Simulation summary

Compound & Space group & System & Method & Remark & Result \\
\hline
an extra Ti atom in amorphous Si2N2O & - & charge 0, mean over cells' lowest sites & r²SCAN & this method missed its lab check; a learned potential made the glass; the guest binds to a flaw of the glass in some cells & nearest-neighbour distance from Ti 1.90 Å \\
Ti atom inserted into amorphous HfSiO4 & - & charge +4 e, most stable site in each amorphous cell, cell-averaged & r²SCAN & this method missed its lab check; a learned potential made the glass & nearest-neighbour distance from Ti 1.79 Å \\
GaN & P63mc & titanium on the gallium sublattice at a threading mixed dislocation with b = 1/3⟨11-23⟩, b = 1/3⟨11-23⟩, line direction [0001], slip plane (1-100), lowest-energy core found, one defect every 10.4 Å along the line & r²SCAN & - & shortest bond length of Ti at the dislocation core in the +1 charge state 1.82 Å; Löwdin atomic charge of Ti at the dislocation core (defect charge state +1) 1.29 e; separation between the most favourable binding site and the centre of the dislocation core in charge state +1 3.3 Å; Voronoi excess volume, before segregation, of its most favourable core site at charge +1 9.9 % \\